Calculated properties

[LDA] NaYPd10 (P6/mmm) (remark: doubtful: it includes the strain energy of another functional's geometry): ΔEf = -0.22 eV per atom
[LDA] ordered Cs0.5Rb1.5FBr (I4/mmm): ΔEf = -2.26 eV per atom
[rev-vdW-DF2] InB5N3P3 (P3m1): ΔEf = 0.36 eV per atom
[optB88-vdW] Pb3CGe2 (I-4m2) (remark: doubtful: it includes the strain energy of another functional's geometry): ΔEf = 0.76 eV per atom
[r²SCAN] ZrMoMnOs (I-4m2) (remark: doubtful: it includes the strain energy of another functional's geometry): ΔEf = -0.04 eV per atom
[rSCAN] Ga2Al2N3Sb (Pm) (remark: doubtful: it includes the strain energy of another functional's geometry): ΔEf = -0.69 eV per atom
[PET-OMat-S (machine-learned potential)] CoAgAl2 (P4/mmm): ΔEf = -0.33 eV per atom
[MACE-MPA-0 (machine-learned potential)] Mg2ZrSnO6 (P4/mmm): ΔEf = -2.10 eV per atom